Simulation summary

GGA-PBEsol gives Co2B in Fddd a magnetization M of 0.64 μB/atom. When Co2B (Al2Cu type, I4/mcm) is measured, the saturation moment per atom is 0.507 μB (bulk magnetic measurements). GGA-PBEsol gives CuPtF6 in P-1 a magnetization M of 0.12 μB/atom. WC gives ScIrCoSn in F-43m a magnetization M of 0.26 μB/atom. TM predicts that MnRhCoSi in F-43m (-2% biaxial strain in the (001) plane) has a magnetization M of 1.25 μB/atom. r2SCAN meta-GGA gives MnPd4 in P-1 (+1% uniaxial strain along [010], other dimensions held) a magnetization M of 0.00 μB/atom. r2SCAN+rVV10 gives MnPdSeS3 in Cm (on the lattice of MnNiSeS3) a magnetization M of 0.48 μB/atom. OFR2 gives VTiSe3Te in Cm a magnetization M of 0.22 μB/atom. HSE12s predicts that Mn2V2O7 in C2/c has a magnetization M of 0.91 μB/atom. HSE06 hybrid DFT predicts that Sc2FeCo3 in R-3m (+1.6% biaxial strain in the (0001) plane, other dimensions held) has a magnetization M of 0.86 μB/atom. GGA-PBEsol predicts that Fe2B in I4/mcm (spins 120° spiral) has a magnetization M of 0.00 μB/atom. When Fe2B (Al2Cu type, I4/mcm) is measured, the saturation moment per atom is 1.28 μB (bulk magnetic measurements). r2SCAN+rVV10 predicts that IrCo2 in P-3m1 (+2.4% biaxial strain in the (0001) plane, other dimensions held) has a magnetization M of 0.00 μB/atom. GGA-PBEsol predicts that MnFePt6Ni in Fmm2 has a magnetization M of 0.98 μB/atom. GGA-PBEsol predicts that Pb2FeMoO6 in Fm-3m (on the lattice of Ba2FeMoO6) has a magnetization M of 0.40 μB/atom. r2SCAN meta-GGA gives BaMoH6 in R-3m (remark: doubtful: it relaxed to a cell whose proportions differ from the given one's by over 8%) a magnetization M of 0.32 μB/atom. optB86b-vdW gives FeCoB2 in Amm2 (+3% biaxial strain in the (100) plane, other dimensions held) a magnetization M of 0.22 μB/atom. r2SCAN meta-GGA gives BaVMnP2 in I-4m2 (-2.25% biaxial strain in the (001) plane, other dimensions held) (remark: doubtful) a magnetization M of 0.31 μB/atom. rev-vdW-DF2 gives Hf2VSe4Te2 in P3m1 (on the lattice of Mo2VSe4Te2) a magnetization M of 0.11 μB/atom. GGA-PBEsol predicts that CoPdAu2In in P3m1 (+2% uniaxial strain along [0001], other dimensions held) has a magnetization M of 0.00 μB/atom. GGA-PBEsol predicts that MnSeTe in P3m1 has a magnetization M of 1.02 μB/atom. rVV10+SOC gives UNI in P4/nmm a magnetization M of 0.57 μB/atom. rev-vdW-DF2+U+SOC predicts that GdCo2Ge2 in I4/mmm (remark: not the ground state) has a magnetization M of 1.43 μB/atom. PBEsol+SOC gives Ce2Pd4CuGa3 in P-4m2 a magnetization M of 0.13 μB/atom. LDA (VWN) predicts that Ti3Cu4 in I4/mmm has a magnetization M of 0.01 μB/atom. PBEsol+SOC gives MnCo2Tl3 in P4/mmm a magnetization M of 0.92 μB/atom.